| Crystal | Symmetry | Method | Result | lab value |
|---|---|---|---|---|
| Ra2SrCl6 | No. 71 | r2SCAN+rVV10 | b-axis hole effective mass 1.4 m_e; effective hole mass parallel to a 3.1 m_e; hole effective mass along [001] 3.5 m_e | - |
| SrMg30TiO32 | No. 123 | hybrid DFT (HSE06) | calculated E_gap 1.72 eV | - |
| TlNdSe2 | R-3m | r2SCAN+rVV10 | effective hole mass parallel to the ab plane 0.38 m_e; hole effective mass along [001] 0.19 m_e | - |
| NbCo | R-3m | DFT (r2SCAN) | calculated E_gap 0.00 eV | - |
| TbBS3 | Pna21 | DFT (r2SCAN) | elastic stiffness C11 96.8 GPa; elastic stiffness C12 50.0 GPa; elastic stiffness C13 49.3 GPa; elastic stiffness C22 74.6 GPa; elastic stiffness C23 45.6 GPa; elastic stiffness C33 103 GPa | - |
| Ba4Y2Cu5FeO14 | No. 65 | r2SCAN+U | bulk elastic modulus 124 GPa | - |
| trizinc diarsenide (Zn3As2) | No. 137 | DFT (r2SCAN) | energy above the ground-state hull 0.0 meV atom⁻¹; E_coh 2.25 eV per atom; mass density 5.66 g cm⁻³ | density 5.578 g/cm³ (D5_9, tetragonal) |
| Cs4Rb2Zn2O5 | No. 12 | DFT (r2SCAN) | formation energy -1.37 eV per atom | - |